With r2SCAN+rVV10//rev-vdW-DF2, we obtain for Nb6Zn7 (R-3m) (remark: not checked against measurements) a formation free energy at 200 °C including harmonic vibrational contributions of -0.177 eV per atom, a formation free energy at 300 °C including harmonic vibrational contributions of -0.169 eV per atom and a formation free energy at 400 °C including harmonic vibrational contributions of -0.161 eV per atom.
Calculations on C54-titanium disilicide with optB88-vdW//rev-vdW-DF2 (remark: not checked against measurements) yield a formation free energy at 200 °C including harmonic vibrational contributions of -0.426 eV per atom, a formation free energy at 300 °C including harmonic vibrational contributions of -0.424 eV per atom and a formation free energy at 400 °C including harmonic vibrational contributions of -0.422 eV per atom.
With optB88-vdW//rev-vdW-DF2, we obtain for ScCl (R-3m) (remark: not checked against measurements; open d shells are described poorly without a U) a ΔfG at T = 200 °C, harmonic, referenced to Sc(s) + Cl2(g) at p(Cl2) = 1 bar of -1.435 eV per atom, a ΔfG at T = 300 °C, harmonic, referenced to Sc(s) + Cl2(g) at p(Cl2) = 1 bar of -1.396 eV per atom and a ΔfG at T = 400 °C, harmonic, referenced to Sc(s) + Cl2(g) at p(Cl2) = 1 bar of -1.357 eV per atom.
With r2SCAN+rVV10//rev-vdW-DF2, we obtain for rock-salt scandium phosphide (Fm-3m) (remark: not checked against measurements; counts from a magnetic state of an element, which rev-vdW-DF2 finds nonmagnetic) a ΔGf(200 °C) in the harmonic approximation, relative to solid Sc and black P of -1.693 eV per atom, a ΔGf(300 °C) in the harmonic approximation, relative to solid Sc and black P of -1.688 eV per atom and a ΔGf(400 °C) in the harmonic approximation, relative to solid Sc and black P of -1.682 eV per atom.
Calculations on CoP (Pnma) with r2SCAN+rVV10//rev-vdW-DF2 (remark: not checked against measurements) yield a ΔGf(200 °C) in the harmonic approximation, relative to solid Co and black P of -0.524 eV per atom, a ΔGf(300 °C) in the harmonic approximation, relative to solid Co and black P of -0.520 eV per atom and a ΔGf(400 °C) in the harmonic approximation, relative to solid Co and black P of -0.517 eV per atom.
With optB88-vdW//rev-vdW-DF2, we obtain for MoZn7 (Fm-3m) (remark: not checked against measurements) a formation free energy at 200 °C including harmonic vibrational contributions of 0.002 eV per atom, a formation free energy at 300 °C including harmonic vibrational contributions of 0.005 eV per atom and a formation free energy at 400 °C including harmonic vibrational contributions of 0.008 eV per atom.
Calculations on zinc oxide (ZnO) with RPBE//rev-vdW-DF2 (remark: not checked against measurements; has imaginary modes) yield a ΔfG at T = 200 °C, harmonic, referenced to Zn(s) + O2(g) at p(O2) = 1 bar of -1.048 eV per atom, a ΔfG at T = 300 °C, harmonic, referenced to Zn(s) + O2(g) at p(O2) = 1 bar of -0.998 eV per atom and a ΔfG at T = 400 °C, harmonic, referenced to Zn(s) + O2(g) at p(O2) = 1 bar of -0.948 eV per atom.
Calculations on Rh3Si4 (Pnma) with rev-vdW-DF2 (remark: not checked against measurements) yield a formation free energy at 200 °C including harmonic vibrational contributions of -0.673 eV per atom, a formation free energy at 300 °C including harmonic vibrational contributions of -0.673 eV per atom and a formation free energy at 400 °C including harmonic vibrational contributions of -0.673 eV per atom.
With rev-vdW-DF2, we obtain for PdBr2 (C2/c) (remark: not checked against measurements; counts from a falsely ferromagnetic state of an element; has imaginary modes) a ΔfG at T = 200 °C, harmonic, referenced to Pd(s) + Br2(g) at p(Br2) = 1 bar of -0.236 eV per atom, a ΔfG at T = 300 °C, harmonic, referenced to Pd(s) + Br2(g) at p(Br2) = 1 bar of -0.185 eV per atom and a ΔfG at T = 400 °C, harmonic, referenced to Pd(s) + Br2(g) at p(Br2) = 1 bar of -0.135 eV per atom.
Calculations on Magnéli phase Ti7O13 with r2SCAN+rVV10//rev-vdW-DF2 (remark: not checked against measurements; has imaginary modes; open d shells are described poorly without a U) yield a ΔfG at T = 200 °C, harmonic, referenced to Ti(s) + O2(g) at p(O2) = 1 bar of -3.058 eV per atom, a ΔfG at T = 300 °C, harmonic, referenced to Ti(s) + O2(g) at p(O2) = 1 bar of -2.998 eV per atom and a ΔfG at T = 400 °C, harmonic, referenced to Ti(s) + O2(g) at p(O2) = 1 bar of -2.939 eV per atom.
Calculations on Hf2P (Pnnm) with r2SCAN+rVV10//rev-vdW-DF2 (remark: not checked against measurements) yield a ΔGf(200 °C) in the harmonic approximation, relative to solid Hf and black P of -1.098 eV per atom, a ΔGf(300 °C) in the harmonic approximation, relative to solid Hf and black P of -1.094 eV per atom and a ΔGf(400 °C) in the harmonic approximation, relative to solid Hf and black P of -1.089 eV per atom.
With r2SCAN+rVV10//rev-vdW-DF2, we obtain for Ni3Al4 (Ia-3d) (remark: not checked against measurements) a formation free energy at 200 °C including harmonic vibrational contributions of -0.625 eV per atom, a formation free energy at 300 °C including harmonic vibrational contributions of -0.621 eV per atom and a formation free energy at 400 °C including harmonic vibrational contributions of -0.617 eV per atom.
Calculations on β-silicon nitride with r2SCAN+rVV10//rev-vdW-DF2 (remark: not checked against measurements; has imaginary modes) yield a ΔfG at T = 200 °C, harmonic, referenced to Si(s) + N2(g) at p(N2) = 1 bar of -1.048 eV per atom, a ΔfG at T = 300 °C, harmonic, referenced to Si(s) + N2(g) at p(N2) = 1 bar of -0.992 eV per atom and a ΔfG at T = 400 °C, harmonic, referenced to Si(s) + N2(g) at p(N2) = 1 bar of -0.936 eV per atom.
Calculations on θ-CuAl2 (I4/mcm) with r2SCAN+rVV10//rev-vdW-DF2 (remark: not checked against measurements) yield a formation free energy at 200 °C including harmonic vibrational contributions of -0.155 eV per atom, a formation free energy at 300 °C including harmonic vibrational contributions of -0.155 eV per atom and a formation free energy at 400 °C including harmonic vibrational contributions of -0.154 eV per atom.
Calculations on vanadium tetraphosphide (VP4) (C2/c) with RPBE//rev-vdW-DF2 (remark: not checked against measurements) yield a ΔGf(200 °C) in the harmonic approximation, relative to solid V and black P of -0.327 eV per atom, a ΔGf(300 °C) in the harmonic approximation, relative to solid V and black P of -0.321 eV per atom and a ΔGf(400 °C) in the harmonic approximation, relative to solid V and black P of -0.315 eV per atom.
With r2SCAN+rVV10//rev-vdW-DF2, we obtain for hexagonal copper(I) phosphide (remark: not checked against measurements) a ΔGf(200 °C) in the harmonic approximation, relative to solid Cu and black P of -0.090 eV per atom, a ΔGf(300 °C) in the harmonic approximation, relative to solid Cu and black P of -0.098 eV per atom and a ΔGf(400 °C) in the harmonic approximation, relative to solid Cu and black P of -0.106 eV per atom.